* vacuum-separated Hf0.5Zr0.5O2 (101) slab containing 5 cation planes and constructed from the tetragonal structure (space group P42/nmc), indexed with a = 3.6 Å, b = 3.6 Å, c = 5.2 Å, Hf and Zr on alternating planes, each surface with 1 × (2 F in place of one O) per 45 Å²: r²SCAN+rVV10 (remark: not checked against measurements) mean bond length of oxygen with 4 cation neighbours on the face of lower vacuum level E_vac 2.21 Å, ⟨q_Bader⟩ of O bound to 4 cations at the lower-E_vac surface -1.34 e
* vacuum-separated HfO2 (001) slab containing 6 cation planes and constructed from the tetragonal structure (space group P42/nmc), indexing cell 3.6 Å × 3.6 Å × 5.2 Å, HCl uptake of 1 per 25 Å² per side: r²SCAN+rVV10 (remark: not checked against measurements; the film left that phase as it relaxed, and what it became depends on the search; sensitive to the arrangement of H) ⟨dM–O⟩ for μ_4-O at the higher-E_vac surface 2.18 Å, average net Bader charge of O with 4 cation neighbors at the face with the higher E_vac -1.34 e, average bond length of OH bonded to 2 cations on the surface with the higher vacuum level 2.10 Å, mean Bader charge on OH coordinated to 2 cations on the higher-vacuum-level side -0.68 e
* freestanding ZrO2 membrane with (100) faces and 6 cation layers, derived from the monoclinic P21/c polymorph, surface loading of 3 H2O for every 28 Å² of each face: r²SCAN+rVV10 (remark: not checked against measurements) ⟨M–O⟩ bond length of 4-coordinated surface O atoms 2.19 Å, mean net Bader charge of surface O coordinated to 4 metal atoms -1.36 e, mean d(M–OH) for surface OH bonded to 1 cation 2.04 Å, average Bader charge of surface OH bonded to 1 cation -0.66 e, avg. M–OH bond length (surface OH, bound to 2 cations) 2.15 Å, mean Bader charge of surface μ_2-OH -0.68 e